| Compound | Space group | Case | Theory | Remark | Result | measured |
|---|---|---|---|---|---|---|
| Pt₂SnS₃Se₃ | Cm | - | HSE06@PBE | - | computed minimum direct band gap 1.211 eV | - |
| η2-AlCu | C2/m | Zn substituting for Cu (site 2 of 3), 20% Zn | optB88-vdW | - | density of states N(E) averaged over approximately E_F ± 0.4 eV 0.233 states/eV per atom | - |
| hexagonal close-packed Tl | - | In at a substitutional site (In_Tl), under -1% of biaxial strain in the (0001) plane, 1 in 36 | GGA-PBE | - | density of states N(E) averaged over approximately E_F ± 0.4 eV 0.471 states/eV per atom | - |
| B2 FeRh | Pm-3m | - | optB88-vdW | - | magnetization M 2.11 μB/atom | saturation moment per atom = 1.85 μB (CsCl-type, polycrystal, 52.0 at.% Rh; high-temperature ferromagnetic phase, extrapolated to 0 K, magnetization) |
| filled skutterudite Fe₄LaSb₁₂ | - | Fe-site Co (Co_Fe), 25% Co | r2SCAN meta-GGA | doubtful: the average over energy may be far from the value at the Fermi level itself, and can even change the other way | density of states N(E) averaged over approximately E_F ± 0.4 eV 0.100 states/eV per atom | - |
| ZnCdSeTe | R3m | neutral Zn on the Te site (Zn_Te), 28-atom cell | GGA-PBE | doubtful: the moment doesn't fit the electron count, so bands are partly filled on this k-mesh | total magnetic moment per cell 0.978 Bohr magnetons; largest atomic spin magnetic moment 0.080 Bohr magnetons | - |
| CdMg3O4 | P-4m2 | Cu substituting for Mg (site 2 of 2), 1 in 12 | MACE-MPA-0 (machine-learned potential) | - | substitution energy E_sub 4.53 eV | - |
| PtTiSi | Pnma | (001) surface plane, 7.4 Å film | GGA-PBE | - | computed VBM–CBM gap 0.00 eV | - |
| GaIn2AsSb2 | P3m1 | neutral In vacancy (next to 3 As and 1 Sb), 24-atom cell, from the pure elements | GGA-PBE | - | ΔE_f 2.59 eV | - |
| ReWS3Se | P3m1 | - | DFT-LDA | doubtful: the average over energy may be far from the value at the Fermi level itself, and can even change the other way | density of states N(E) averaged over approximately E_F ± 0.4 eV 0.472 states/eV per atom | - |
| Al₂Ba | Fd-3m | neutral vacant Ba site (Va_Ba), 24-atom cell, Al-rich | GGA-PBEsol | - | ΔE_f 1.41 eV | - |
| TaAsP | C2/m | (100) surface plane, 4.0 Å film | MACE-MPA-0+D3(BJ) (machine-learned potential) | - | E_surf 1.48 J/m2 | - |
| AlIn₂Sb₃ | I-4m2 | (100) surface plane, 9.1 Å film | PBEsol+D3(BJ) | doubtful: it includes the strain energy of another functional's geometry | E_surf 0.74 J/m2 | - |
| α-MoHg₂O₄ | - | atomically thin sheet, 1 layer | r2SCAN+rVV10 | - | electron effective mass m* 0.51 mₑ | - |
| CsBaI3 | Pnma | (100) surface, 9.1 Å film | GGA-PBEsol | - | conduction band minimum below the vacuum level 2.29 eV | - |
| TiZrSi₂ | Pmc2₁ | (010) surface plane, 5.2 Å film | GGA-PBE | - | average nearest-neighbor distance ⟨d_NN⟩ 2.527 angstrom; separation of the film's two opposite outermost atomic planes 4.239 angstrom; minimum interatomic distance 2.406 angstrom | - |
| AlGa₄SbAs₄ | Cm | - | r2SCAN meta-GGA | - | electron effective mass m* 0.06 mₑ | - |
| HfZrSi2O8 | I-4m2 | neutral O vacancy (site 1 of 2), 36-atom cell | GGA-PBE | - | avg. 1NN radial relaxation around the defect (+ outward, − inward) -0.210 angstrom; maximum change in position of a host atom 0.217 angstrom | - |
| SnGe | P3m1 | - | PET-OMAD-S (machine-learned potential) | - | V/N 28.7 A^3/atom | - |
| wilkmanite (Ni₃Se₄) | C2/m | (110) surface plane, 3.5 Å film | GGA-PBE | - | E_surf 0.34 J/m2 | - |
| W2MoGe2Si4 | Fmm2 | (100) surface, 6.9 Å film | r2SCAN meta-GGA | - | vacuum work function 4.33 eV | - |
| MgSiP₂O₈ | Amm2 | neutral vacant P site (Va_P) (site 1 of 2), 24-atom cell | PBEsol+D3 | - | total magnetic moment per cell 3 Bohr magnetons; largest atomic spin magnetic moment 0.916 Bohr magnetons | - |
| AlSc | R-3m | neutral H in an interstitial position (Hᵢ), under +4.5% of biaxial strain in the (111) plane, 32-atom cell | r2SCAN meta-GGA | - | density of states N(E) averaged over approximately E_F ± 0.4 eV 0.554 states/eV per atom | - |
| InGaZnO4 | R3m | - | PBE+D3(BJ) | - | computed largest energy gap near the Fermi level 1.119 eV; computed HOMO-LUMO energy gap ΔE_HL 1.119 eV | InGaZnO4 (phase not stated): band gap = 3.4 eV |
| Li₂SiMoTe₆ | Cm | Te-site I (I_Te) (site 2 of 5), 1 in 18 | GGA-PBE | - | lattice constant a 12.93 angstrom; length of lattice vector c 7.366 angstrom; doped-site bond distance d_avg, averaged over the 3 nearest neighbours 2.871 angstrom | - |
| MoSe2 | - | sheet | PET-MAD-S 1.6 (machine-learned potential) | - | in-plane ⟨Y_2D⟩ 98.59 N/m | - |
| NiMnTe₂ | R-3m | - | PET-OMat-S (machine-learned potential) | - | second-order elastic constant C44 39.33 GPa | - |
| In₂Ga₃AsSb₄ | Cm | - | PET-OMat-S (machine-learned potential) | - | aggregate shear-wave velocity V_S 2.130 km s⁻¹; Debye temperature from elastic constants 224.1 K | - |
| GaBAl₆N₈ | Pm | - | optB88-vdW | - | hole conductivity effective mass (directional harmonic mean) 0.851 mₑ | - |
| anti-PbCl2-type Cs₂Se | - | (001) surface plane, 10.7 Å film | r2SCAN meta-GGA | - | conduction band minimum below the vacuum level 0.78 eV | - |
| MoNbSe₄ | Pmma | atomically thin sheet, 1 layer | PBE+rVV10L | doubtful: it includes the strain energy of another functional's geometry | ΔE_f -0.67 eV/atom | - |
| Zn₃Cd₂MgO₆ | P31m | - | r2SCAN+D3(BJ)-ATM | - | V/N 13.1 A^3/atom | - |